Computed values

## Cs2YLuS4 (P-3m1)
GGA-PBEsol results
Hill shear modulus: 27.99 GPa
polycrystalline Young's modulus (Hill): 69.92 GPa
elastic stiffness constant C11: 82.27 GPa
elastic stiffness constant C12: 27.37 GPa
elastic stiffness constant C13: 26.19 GPa

## Sc2SeS (P63/mmc)
r2SCAN+rVV10 results
average DOS within approximately ±0.2 eV of the Fermi level: 0.371 states/eV per atom

## rutile tin dioxide
GLLB-SC results
hole conductivity effective mass (directional harmonic mean): 1.774 m_e

## LaGaSe2 (P21), +3% (001) biaxial strain, out-of-plane dimension fixed
GGA-PBEsol results
calculated energy gap: 0.63 eV

## HgSbOSe (C2)
GGA-PBEsol results
formation energy from the elements: -0.59 eV atom⁻¹

## BeZnSn2P2As2 (P1)
r2SCAN+SOC results
calculated smallest valence-to-conduction band gap at the same k-point: 1.112 eV

## SrCa3O4 (Pm-3m)
GGA-PBEsol results
calculated smallest valence-to-conduction band gap at the same k-point: 3.227 eV

## SbSO (I4/mmm)
GGA-PBEsol results
average DOS within approximately ±0.4 eV of the Fermi level: 0.116 states/eV per atom
max. Γ phonon freq. (computed cell): 508.5 1/cm

## In3GaP2Sb2 (C2), (100) in-plane biaxial strain of +1%
MACE-MPA-0 (machine-learned potential) results
remark: without LO-TO splitting
maximum zone-center phonon frequency (no LO-TO splitting): 312 1/cm

## HfZrB4 (Immm)
r²SCAN results
atomic volume: 10.1 Å³/atom

## La2LuAlO6 (P21/c), lattice fixed to that of La2LuScO6
HSE results
calculated energy gap: 6.07 eV

## LaPt2AgSi2 (P-3m1)
MACE-MPA-0 (machine-learned potential) results
wavenumber of the lowest-lying optical phonon at the Brillouin zone centre (negative if imaginary): 70.63 1/cm